Simulation summary

a Si dangling bond (backed by two O and one Si) near the interface of SiO2 on Si(001) (model 2), 0.9 Å into the amorphous SiO2 from interface 1, total charge 0, reaction: Si-H → bare Si + H in a nearby bond by DFT (r2SCAN) (remark: one path at one site in one model; the same calculation in HSE06 missed its lab check) => reaction energy, ΔE 2.62 eV
gas-phase dissociative ionization e⁻ + dmap → (CH3)2NCH2CHCH3⁺ (rearranged) + O + 2 e⁻, parent molecule: 1-dimethylamino-2-propoxyl radical by ωB97M-V//ωB97X-D3(BJ) (remark: not checked against measurements) => 0 K thermochemical limit for the reaction 8.85 eV
gas-phase dissociative ionization e⁻ + SnF(dmamp) → SnF + dmamp⁺ (rearranged) + 2 e⁻, dmamp: 1-dimethylamino-2-methyl-2-propoxo by r²SCAN-D4//ωB97X-D3(BJ) (remark: not checked against measurements) => 0 K thermochemical limit for the reaction 9.05 eV
amorphous InGaZnO4 (cooled at 270 K/ps), Ga atom (bonded to 4 O; 3.00 Å from the defect) at interstitial H (charge +1; as a hydroxyl; nearest metals In at 2.6 Å, In at 2.7 Å, In at 2.8 Å, Ga at 2.8 Å and Zn at 2.9 Å) by DFT (r2SCAN) (remark: such values missed their lab check; a learned potential made the glass; includes a lasting rearrangement of the glass) => C_Q (e²qQ/h) of ⁷¹Ga 20.2 MHz, η (EFG) 0.73
the gas-phase dissociative ionization e⁻ + Ir(acac) → Ir⁺ + acac + 2 e⁻, acac: acetylacetonato by ωB97M-V//ωB97X-D3(BJ) (remark: not checked against measurements; includes a large, rough spin-orbit shift; a ground state's spin is unsure) => 0 K thermochemical limit for the reaction 11.96 eV
the gas-phase reaction Ge(OtBu)4 + H2S → Ge(OtBu)3(SH) + tBuOH by ωB97M-V//PBE0-D3(BJ) (remark: not checked against measurements) => enthalpy of reaction at 298 K 8.9 kJ mol⁻¹, ΔG (298 K, 1 bar) -7 kJ mol⁻¹, ΔG (500 K, 1 bar) -20 kJ mol⁻¹, ΔG (700 K, 1 bar) -33 kJ mol⁻¹
HfO2 in Pca21, Al on Hf's site next to N on O's site, in its lowest form at each charge by DD-r²SCAN (remark: not checked against measurements) => charge-state +3 relaxation volume, Fermi level pinned to the valence band edge 1.9 Å³, trace of the relaxation volume tensor for q = +3, E_F at the CBM 7.4 Å³
bare Ru(0001) facet, reaction Hf(NMe2)4 → Hf(NMe2)3* + NMe2* (dissociative adsorption), 1.01 nm² cell by RPBE//r²SCAN+rVV10 (remark: not checked against measurements) => adsorption energy of the reactant before it reacts (negative values mean binding) 0.36 eV, reaction energy ΔE, separated reactants → product 0.92 eV, reaction energy for the lowest-energy site found, from separated reactants to product 0.27 eV
gas-phase dissociative electron attachment e⁻ + TaCl5(NHMe2) → TaCl4(NHMe2) + Cl⁻ by B2GP-PLYP-D3(BJ)//ωB97X-D3(BJ) (remark: not checked against measurements) => 0 K thermochemical limit for the reaction 0.28 eV
gas-phase reaction WO2F2 + SiH4 → WO2HF + SiH3F by transition-state theory on ωB97M-V//PBE0-D3(BJ) (remark: not checked against measurements) => lg(k′/s⁻¹) at 200 °C and 100 Pa coreactant partial pressure, pseudo-first-order -4.3, lg(k′/s⁻¹) at 300 °C and 100 Pa coreactant partial pressure, pseudo-first-order -3.1, lg(k′/s⁻¹) at 400 °C and 100 Pa coreactant partial pressure, pseudo-first-order -2.2
gas-phase insertion pathway from WF₆ + SiF₂ to W(SiF₃)F₅ by ωB97X-D3(BJ) => length of the reacting W–F bond in the first reactant 1.84 Å, Mayer bond order in reactant 1 of the W–F bond involved in the reaction 1.09, W Hirshfeld charge (first reactant) 0.99 e
GaN(0001), with three F for every four top Ga atoms, etch step *GaF2 + HCl(g) → *GaF2-Cl + H (on 1 N) (HCl splitting its H-Cl bond), 1.05 nm² cell by rev-vdW-DF2//r²SCAN+rVV10 (remark: not checked against measurements; other bonds change too; the polar slab has an unscreened field) => ΔE_rxn (separated reactants → product) -0.83 eV
vacuum-separated Hf₀.₅Zr₀.₅O₂ (110) slab containing 6 cation planes and constructed from the tetragonal structure (space group P42/nmc), indexed on a 3.6 × 3.6 × 5.2 Å cell, Hf and Zr in alternate planes, at -3% biaxial strain, bare by one-shot HSE06 on r²SCAN+rVV10 orbitals and geometries (remark: not checked against measurements; it may have no barrier to the lower form; only metastable; the k-mesh can miss a band edge) => bulk-referenced electron affinity (average of the two surfaces) 3.26 eV
polar orthorhombic (Pca21) ZrO2 with La on 12.5% of the cation sites and Nb on 12.5% of the cation sites, stress-free, one quasi-random Zr24La4Nb4O64 cell, uniform polarization reversal with the polar and spacer layers swapping roles by DFT (LDA) (remark: not checked against measurements; the polar phase is strongly distorted) => ΔE between final and initial polarization states, E_final − E_initial, with dopants kept on their original sites -7.5 meV per formula unit, ferroelectric polarization P_s along c, half of the total reversal 2P_s 47.8 μC cm⁻²
gaseous Ge(SiMe3)Cl3, name: trichloro(trimethylsilyl)germane by ωB97M-V without VV10//ωB97X-D3(BJ) => permanent dipole moment 4.78 D
(101) surface of α-cristobalite SiO₂ with a single-silanol density of 4.9 nm⁻², surface O atom (bonded to Si, and to Hf of the adsorbate; 0.3 Å below the adsorbate-free surface's top heavy atom) beside the adsorbed product of the step O-H* + Hf(OMe)4 → O-Hf(OMe)3* + MeOH, coverage 0.61 per nm² by r²SCAN ΔSCF on r²SCAN+rVV10 geometries (remark: its lab check passed, but had no case like this; the product may have lower forms) => binding energy E_b of the oxygen 1s level with respect to the vacuum level of the surface without adsorbates (calibrated to one measured line) 536.93 eV, XPS chemical shift of O 1s from the substrate component -1.04 eV, initial-state O 1s chemical shift referenced to the substrate signal -0.48 eV, ΔBE_final(O 1s) vs. substrate peak -0.56 eV